formula & symmetry & case & method & remark & result \\
\hline
substitutional fluorine impurity (F_O) in amorphous In-Ga-Zn-O of composition In:Ga:Zn = 1:1:4 & - & averaged over sites, Fermi level at E$_C$, chemical potentials from ½F$_2$ and ½O$_2$ & DD-PBE0 & a learned potential made the glass; not checked against measurements & formation energy of the defect in the +1 charge state -0.40 eV \\
reaction SnH$_2$Br$_2$(g) → SnHBr$_2$(g) + H(g) & - & - & r2SCAN-D4//ωB97X-D3(BJ) & not checked against measurements & bond dissociation energy at 0 K 2.82 eV \\
a free-standing (0001) film of 10 cation layers cut from wurtzite (P63mc) GaN & - & 2×2 cell, with 3 × (F⁻ added on the positive face and H⁺ added on the negative face) per 35 Å² cell & r2SCAN+rVV10 & not checked against measurements & avg. cation Bader charge, cation layer no. 7 from positive polar face 1.62 e; avg. cation Bader charge, cation layer no. 8 from positive polar face 1.62 e; avg. cation Bader charge, cation layer no. 9 from positive polar face 1.62 e; avg. cation Bader charge, cation layer no. 10 from positive polar face 1.63 e \\
HfN & Fm$\bar{3}$m, No. 225 & point defect $\mathrm{Co_{i}}$ & RPBE on r2SCAN geometries & not checked against measurements; it pushes an atom of N off its site & E$_{sol}$(Co) vs. bulk Co 6.06 eV \\
Wulff shape of antipolar orthorhombic (Pbca) HfO2 & - & long axis a, with water at a chemical potential of -1.5 eV from a free molecule's energy at 0 K, built from the faces (001), (010), (011), (100), (201), (210), (211) & r2SCAN+rVV10 & not checked against measurements & area share of the (211) faces 63 %; area share of the (100) faces 9 %; area share of the (001) faces 5 %; area share of the (010) faces 13 %; area share of the (011) faces 10 %; area share of the (201) faces 0.0 % \\
Li–Zn pair (neutral atoms, isolated) & - & lowest state found, E(AB) − E(A) − E(B) & scalar-relativistic ωB97M-V & not checked against measurements & E$_{int}$ at R = 0.7 Å 72.52 eV; E$_{int}$ at R = 0.8 Å 44.68 eV; E$_{int}$ at R = 0.9 Å 28.67 eV; E$_{int}$ at R = 1 Å 19.25 eV; E$_{int}$ at R = 1.1 Å 13.45 eV; E$_{int}$ at R = 1.2 Å 9.677 eV \\
CCCCC on the (0001) surface of ruthenium & - & - & rev-vdW-DF2 & this method missed its lab check & E$_f$ (vs. CH$_4$(g), H$_2$(g)) 7.42 eV \\
NO/Rh(111) & - & A = 1.01 nm² & r2SCAN+rVV10//rev-vdW-DF2 & the slab's lower magnetic state isn't used & average adsorption energy per adsorbate at a coverage of 1.0 nm⁻² (negative if bound) -2.76 eV; average adsorption energy per adsorbate at a coverage of 4.0 nm⁻² (negative if bound) -2.72 eV; average adsorption energy per adsorbate at a coverage of 6.0 nm⁻² (negative if bound) -2.68 eV; average adsorption energy per adsorbate at a coverage of 7.9 nm⁻² (negative if bound) -2.65 eV; average adsorption energy per adsorbate at a coverage of 9.9 nm⁻² (negative if bound) -2.52 eV; average adsorption energy per adsorbate at a coverage of 11.9 nm⁻² (negative if bound) -2.37 eV \\
reaction 13/2 CoSi(s) + Co(CO)3(NO)(g) → 15/4 Co2Si(s) + 1/4 Si3N4(s) + 2 SiO2(s) + 3 C(s) & - & - & r2SCAN+rVV10//rev-vdW-DF2 & this method missed its lab check, putting depositions too far uphill & reaction energy from total electronic energies -13.62 eV; Gibbs free energy of reaction at 200 °C and 1 bar partial pressure of each gas -11.89 eV; Gibbs free energy of reaction at 300 °C and 1 bar partial pressure of each gas -11.56 eV; Gibbs free energy of reaction at 400 °C and 1 bar partial pressure of each gas -11.22 eV \\
polar orthorhombic ZrO$_2$ (space group 29) with cation-site Y at 6.25% and compensating O vacancies on 1.56% of the O sublattice & - & Zr$_{30}$Y$_2$O$_{63}$ SQS (one configuration), (001) film, in-plane strain -3% biaxial, single domain, long axis labelled 1, polarization axis labelled 3 with its sense taken from the fluorite parent & r2SCAN+rVV10 & not checked against measurements; functionals disagree widely & piezoelectric coefficient e$_{33}$ -0.64 C/m² \\
Σ5 (001) twist grain boundary in fluorite CoSi2 & - & - & RPBE & not checked against measurements; may include another fault beside the boundary; a lower structure may exist & work of separation per unit area 3.00 J/m2 \\
clean (010) face of orthorhombic NiSi (Pnma, shortest axis b) & - & surface Si atom (bonded to 3 Ni, and to O and Ru of the adsorbate; 0.2 Å above the adsorbate-free surface's top heavy atom) beside reacted RuO4 (split into O3Ru (on Ni and Si) and O (on Si)), coverage 0.89 × 10¹⁴ cm⁻² & r2SCAN ΔSCF on r2SCAN+rVV10 geometries & its lab check passed, but had no case like this; the thin slab distorts; the surface is metastable, as it has a lower form; other products may be lower & Si 2p3/2 core-level binding energy relative to E$_F$ (calibrated against one experimental peak) 100.08 eV; Si 2p3/2 chemical shift referenced to the substrate's own Si 2p3/2 line 0.52 eV; initial-state Si 2p3/2 chemical shift referenced to the substrate signal 0.37 eV; relaxation contribution to the Si 2p3/2 chemical shift with respect to the substrate peak 0.15 eV \\
α-Al2O3 & R-3c & Nb on Al's site, charge +2 & HSE06 (partly with r2SCAN force constants) + T-matrix & not checked against measurements; the defect's scattering is probably a little low; a weak resonance can come from the cell's size & resonant frequency of phonon–defect scattering 4.3 THz \\
HCl(ads) → Cl(ads) + H(ads) on Mo(110) with 8.9 Cl atoms per nm² preadsorbed & - & A = 1.12 nm² & harmonic transition-state theory on RPBE//rev-vdW-DF2 & the barrier may be too high, as the path starts above the reactants' lowest state; the layer rearranges into a higher form than its reference, and a lower one may exist & log10 k$_{fwd}$ (s⁻¹) at 200 °C -1.5; log10 k$_{fwd}$ (s⁻¹) at 300 °C 0.8; log10 k$_{fwd}$ (s⁻¹) at 400 °C 2.4; log10 of the reactive sticking probability at 300 °C, assuming no blocking by the layer -13.9 \\
N$_2$* on mixed Ru/Si-terminated RuSi(110) (CsCl structure) & - & - & r2SCAN+rVV10//rev-vdW-DF2 & the same calculation in rev-vdW-DF2 missed its lab check & energy of adsorption (negative = exothermic) -0.59 eV; E$_f$ (vs. NH$_3$(g), H$_2$(g)) 1.40 eV \\
free-standing rutile (P42/mnm) TiO$_2$(101) slab with 6 cation layers & - & equilibrium in-plane lattice, per-area values based on the as-cut area, adsorbate-free & one-shot HSE06 on r2SCAN+rVV10 orbitals and geometries & not checked against measurements; the k-mesh can miss a band edge & mean ionization potential (IP) of the top and bottom surfaces 7.68 eV \\
Mo$_3$Si(100) & Pm$\bar{3}$n, No. 223 & outer planes as cut: Mo2Si/Mo/Mo2Si/Mo at depths of 0.0/1.2/2.4/3.7 Å & RPBE//rev-vdW-DF2 & not checked against measurements & WF 4.46 eV \\
the gas-phase reaction Rh(EtCp)(chd) → Rh(chd) + EtCp & - & chd: 1,3-cyclohexadiene & a collision-limit estimate on ωB97M-V//PBE0-D3(BJ) with Lindemann falloff & not checked against measurements; unsure, as CCSD(T) disagrees; a structure keeps a stray imaginary mode & log10 of an upper bound on the rate constant in s⁻¹ at 300 °C, in 100 Pa of N$_2$ -17.9 \\
the reaction SiHCl2* → SiHCl* + Cl* on Ni(111) & - & - & harmonic transition-state theory on optB88-vdW//rev-vdW-DF2 & the same calculation in rev-vdW-DF2 missed its lab check on barriers & log10 k$_{fwd}$ (s⁻¹) at 200 °C 11.9; log10 k$_{fwd}$ (s⁻¹) at 300 °C 12.0; log10 k$_{fwd}$ (s⁻¹) at 400 °C 12.0; log10 of the reverse rate constant in s⁻¹ at 300 °C, per site at unit coverages 7.7 \\
H loss from cyclo[CH(O)CH$_2$CHCHCHCHCH$_2$CH]* to the surface, giving cyclo[C(O)CH$_2$CHCHCHCHCH$_2$CH]* + H*, on Cu(111) & - & - & RPBE//rev-vdW-DF2 & not checked against measurements & energy of reaction with all species adsorbed separately -0.31 eV \\
gaseous MoBr2(CO)3⁺ & - & doublet, cation of: dibromotricarbonylmolybdenum & ωB97X-D3(BJ) & - & minimum stockholder (Hirshfeld) spin population summed over C and O of one carbonyl ligand -0.01; max. Hirshfeld spin population per carbonyl ligand 0.03 \\
P21/c-phase Hf$_{0.5}$Zr$_{0.5}$O$_2$ doped with tungsten (12.5% of cation sites), charge-balanced by cation vacancies (6.25% of cation sites) & - & unstressed, disorder represented by a single Zr$_{14}$Hf$_{12}$W$_4$O$_{64}$ quasirandom cell & r2SCAN+rVV10 & - & effective coordination number of W 4.9; average length of bonds to W 1.898 angstrom; effective coordination number of Hf 6.6; average length of bonds to Hf 2.120 angstrom; effective coordination number of Zr 6.6; average length of bonds to Zr 2.129 angstrom \\
O vacancy with added H near the amorphous HfO$_2$/amorphous In$_3$GaZn$_2$O$_8$ interface & - & 1.2 Å into the a-In$_3$GaZn$_2$O$_8$ from interface 1 & HISS & one site in one model; shallow levels aren't counted; the passivant doesn't stay bonded at the defect; a nearby site is lower; a lower state of another sort isn't counted; includes a wider rearrangement of the stack; its depth differs with its charge & equilibrium charge state for E$_F$ = E$_{VBM}$ of a-In$_3$GaZn$_2$O$_8$ 3 e; charge state of lowest formation energy at the conduction band minimum of amorphous In$_3$GaZn$_2$O$_8$ 1 e \\
amorphous InGaZnO$_4$ (a-InGaZnO$_4$) & - & In atom (bonded to 5 O; 2.52 Å from the defect) at interstitial H (charge +1; as a hydroxyl; nearest metals In at 2.3 Å, Ga at 2.4 Å, In at 2.5 Å, Ga at 2.6 Å and Ga at 2.9 Å) & r²SCAN & not checked against measurements; a learned potential made the glass; without the cell's charged background, about 0.2 eV higher per unit of positive charge; with the core hole its sign may differ & initial-state In 1s core-level shift (CLS) from the mean In binding energy in the defect-free film 0.41 eV; initial-state In 1s core-level shift (CLS) from the same atom's binding energy in the pristine structure 0.21 eV \\
bulk InAs (F-43m) in which C substitutes for 6.25% of the As (N_C = 1.1×10²¹ cm⁻³) & - & periodic supercell, dopant charge state q = 0, undoped r2SCAN+rVV10 cell parameters, site point group -43m & r²SCAN & not checked against measurements & mean NN distance d$_{NN}$ of C 2.238 angstrom; displacement of the C atom from its ideal lattice site 0.00 angstrom; mean NN distance d$_{NN}$ of the replaced atom (undoped host) 2.634 angstrom \\
unimolecular decomposition FeH(CO)$_3$⁻ → H + Fe(CO)$_3$⁻ in vacuum & - & - & ωB97M-V//ωB97X-D3(BJ) & not checked against measurements; the double hybrid and the other functionals disagree; a ground state's spin is unsure & fragmentation energy at 0 K 2.83 eV \\
Pu2C3-type C$_3$La$_2$ & - & structure optimized with r2SCAN & GGA-PBEsol & - & product of bulk resistivity and electron mean free path, ρ₀λ, for constant mean free path 43.3 ×10⁻¹⁶ Ω m² \\
tetragonal (P42/nmc) Hf0.5Zr0.5O2 with Gd on 12.5% of the cation sites, Si on 6.25% of the cation sites and compensating vacancies on 3.12% of the O sites & - & stress-free, one quasi-random Hf13Zr13Gd4Si2O62 cell & HSE06 on r2SCAN+rVV10 geometries & not checked against measurements; a more distorted form of the stress-free polar phase is lower; the tetragonal cell is distorted, and is tetragonal only on average; 4f levels left out & offset of the highest occupied level from that of the polar Pca2_1 phase, aligned at the anions -0.01 eV; CBM relative to the polar Pca21 phase's CBM, anion-aligned 0.13 eV \\
gas-phase reaction Co(thd)3 → Co(thd)2 + thd & - & thd: 2,2,6,6-tetramethyl-3,5-heptanedionato & ωB97M-V//PBE0-D3(BJ) & not checked against measurements; the functionals disagree widely & BDE_298 222.1 kJ/mol; G(products) − G(reactants) at 298 K and 1 bar 141 kJ/mol; G(products) − G(reactants) at 500 K and 1 bar 86 kJ/mol; G(products) − G(reactants) at 700 K and 1 bar 31 kJ/mol \\
gaseous Ni(NH2) & - & name: amidonickel & B2GP-PLYP-D3(BJ)//ωB97X-D3(BJ) & not checked against measurements; spin-contaminated; an electronic state is unsure & VIE 7.01 eV; EA_v 0.87 eV \\
elementary step CH$_3$NC(CH$_3$)NC* → CH$_2$NC(CH$_3$)NC* + H* at the Co/Si-terminated (100) surface of CoSi & - & - & rev-vdW-DF2 & not checked against measurements & energy of reaction with all species adsorbed separately 0.27 eV \\
a-HfO$_2$-coated MoS$_2$ monolayer & - & Hf atom (bonded to 5 O at 1.99 to 2.13 Å; 2.1 Å into the amorphous HfO2 from the interface) in a stack & HSE06 ΔSCF on HSE06+D3(BJ) geometries & atoms' shifts narrowly missed their lab check; one small model of the interface; the frozen core made Hf's shifts 21% too large in test molecules & ΔE$_B$(Hf 4f) referenced to the average line position inside the a-HfO$_2$ layer -0.38 eV \\